Calculated properties

formula  symmetry  functional  remark  binding energy E_bind of the lowest momentum-direct exciton [eV]  refractive index n at 589 nm with electron-hole interaction
Ba2LaTaO6  C2/m, No. 12  G0W0+BSE  doubtful  0.617  2.143